Calculated properties

| formula | symmetry | case | theory | result |
|---|---|---|---|---|
| GeRhTe₃ | #148 | atomically thin sheet, 3 layers | DFT-LDA | ionization energy 5.10 eV |
| Ag₂GeHgS₂Se₂ | #42 | (110) slab, 14.4 Å film | HSE06 hybrid DFT | calculated Eg 1.27 eV |
| BaCaGa₂Zn₂ | #164 | - | DFT (PBEsol) | D(E) averaged from about 0.4 eV below to about 0.4 eV above EF 0.522 states/eV per atom |
| PdPtGe | P3m1 | (11-20) surface, 8.1 Å film | DFT-LDA | workfunction 5.02 eV |
| Ag₃Sr₇ | #186 | Au_Ag defect, 1 in 12 | r2SCAN meta-GGA | lattice parameter a 11.28 Å; lattice constant c 7.343 Å; average nearest-neighbor distance at the 6-coordinate dopant site 3.235 Å; per-atom volume change ΔV/V0 -0.478 % |
| In4Bi | C2/m | (001) surface, 11.0 Å film | DFT-LDA | workfunction 3.99 eV |
| Au₄Ba₂Ga₃Zn | #21 | - | vdW-DF-cx | D(E) averaged from about 0.4 eV below to about 0.4 eV above EF 0.523 states/eV per atom |
| Sc3Mo4 | I4/mmm | (100) surface, 4.8 Å film | HSE06 hybrid DFT | calculated Eg 0.00 eV |